Task: estimate the r²SCAN result for an O atom (neighbours Ga at 1.82 Å (which has 4 O), Zn at 1.94 Å (4 O), Zn at 2.00 Å (4 O), Zn at 2.27 Å (4 O); 2.47 Å from the defect) at interstitial H (charge 0; as H on metal; nearest metals Zn at 1.8 Å, Zn at 1.8 Å, Zn at 2.5 Å, Zn at 2.6 Å and Ga at 2.8 Å) in low-density a-InGaZnO₄ (ρ = 5.53 g/cm³) (remark: a learned potential made the glass; the structure isn't a minimum in HSE06; this form is never the stable one in HSE06).
Answer: s-orbital spin population in the atom's PAW sphere 0.004 electrons and p-electron spin moment of the atom within its PAW sphere 0.098 electrons

Task: estimate the LAK + defect scattering theory result for the point defect Mg_Ir in AlIr in Pm3̄m (remark: not checked against measurements; spin-orbit coupling would change it).
Answer: residual resistivity per atomic percent in the dilute limit 5.35 μΩ cm per at.%

Q: What does r²SCAN + T-matrix and Boltzmann transport give for the point defect Ge_In in InN (charge +1, defect conc. 1E20 cm-3, w/o free-carrier scattering) (remark: this method missed its lab check on dopants that give free carriers; the defect's scattering is probably a little low)?
A: The mean phonon relaxation rate due to defect scattering at 0.5 THz is 0.012 ns⁻¹, the mean phonon relaxation rate due to defect scattering at 1 THz is 0.19 ns⁻¹, the mean phonon relaxation rate due to defect scattering at 1.5 THz is 1.0 ns⁻¹, the mean phonon relaxation rate due to defect scattering at 2 THz is 3.5 ns⁻¹, the mean phonon relaxation rate due to defect scattering at 3 THz is 30 ns⁻¹ and the mean phonon relaxation rate due to defect scattering at 4 THz is 54 ns⁻¹.

Q: What does r²SCAN+rVV10 give for TiF₄ adsorbate on the clean (110) surface of molybdenum (adsorbed as the whole molecule, 0.89 per square nanometre)?
A: The surface deformation energy is 0.30 eV, the adsorbate deformation energy is 3.31 eV, the ΔE_int of the deformed adsorbate and slab is -5.71 eV, the nonlocal vdW term of the adsorption energy is -0.39 eV, the change in zero-point vibrational energy on adsorption is 0.01 eV and the maximum harmonic frequency of the adsorbate is 717 cm^-1.

Task: estimate the PBEsol ΔSCF on r²SCAN+rVV10 geometries result for a C atom (bonded to 3 H and Al) of intact adsorbed AlMe2(OiPr) on adsorbate-free Ir(111) (surface coverage 0.98 nm⁻²) (remark: not checked against measurements; partly dissociated, with a bond stretched by over 18%).
Answer: C 1s binding energy shift relative to C bonded to 3 H and Al in gas-phase dimethylaluminum isopropoxide, after adding the work function of the adsorbate-free surface -0.89 eV

Q: What does PBE0-D3(BJ)//ωB97X-D3(BJ) give for the gas-phase dissociative electron attachment e⁻ + IrCp(NCMe) → Ir(NCMe)⁻ (as loosely held pieces) + Cp (NCMe: acetonitrile) (remark: not checked against measurements)?
A: The thermochemical onset at 0 K is 2.83 eV.

Q: What does TASK give for oxygen interstitial near the heterointerface of an amorphous Al₂O₃ film on amorphous InGaZnO₄ (0.8 Å into the amorphous InGaZnO4 from interface 1, bonded to 1 O at charge +2, bonded to 1 Al + 1 Ga + 1 Zn at charge -2) (remark: one site in one model; the glass itself may hold the carrier; the same calculation in HSE06 missed its lab check)?
A: The Fermi level above the amorphous InGaZnO₄ VBM at which charge states +2 and +1 have equal formation energy is 0.49 eV.

Q: What does RPBE give for Si in Fd3̄m ([111] tensile test at a constant confining pressure of 8 GPa, other stresses relaxed, stress and strain measured from the hydrostatically compressed state)?
A: The true stress at 15% elongation is 24.2 GPa, the true stress at 17.5% elongation is 25.7 GPa, the true stress at 20% elongation is 26.3 GPa, the true stress at 22.5% elongation is 26.4 GPa, the true stress at 25% elongation is 25.9 GPa and the true stress at 27.5% elongation is 24.9 GPa.